crystal, space group, system, theory, result
Zr8C5N3, "R-3m, no. 166", -, rMS-RPBEl, "near-Fermi-level density of states (DOS, window half-width ≈ 0.4 eV) 0.233 states/eV per atom"
SrAg6Sn2, "P4/mmm, no. 123", -, BEEF-vdW, "near-Fermi-level density of states (DOS, window half-width ≈ 0.4 eV) 0.305 states/eV per atom"
Cu2CdSnSe2Te2, "Fmm2, no. 42", "As at the Te position (As_Te), 1 in 8", DFT (PBEsol), "near-Fermi-level density of states (DOS, window half-width ≈ 0.4 eV) 0.271 states/eV per atom"
Pd2AuZn, "P4/mmm, no. 123", "Cu at the Au position (Cu_Au), 1 in 8", HISS, "near-Fermi-level density of states (DOS, window half-width ≈ 0.4 eV) 0.183 states/eV per atom"
RhAg2In, "P4/mmm, no. 123", -, mBEEF, "near-Fermi-level density of states (DOS, window half-width ≈ 0.4 eV) 0.273 states/eV per atom"
Mn2Au3Al, "P4mm, no. 99", -, r2SCAN meta-GGA, "near-Fermi-level density of states (DOS, window half-width ≈ 0.4 eV) 0.295 states/eV per atom; spin polarisation near the Fermi level -5.72 %; maximum local spin moment 4.282 Bohr magnetons"
TaCuAl6, "P4/mmm, no. 123", -, DFT-LDA, "near-Fermi-level density of states (DOS, window half-width ≈ 0.4 eV) 0.502 states/eV per atom"
Sn5Te6, "C2/m, no. 12", "Se at the Te position (Se_Te) (site 1 of 3), 1 in 18", HSE06 hybrid DFT, "near-Fermi-level density of states (DOS, window half-width ≈ 0.4 eV) 0.442 states/eV per atom"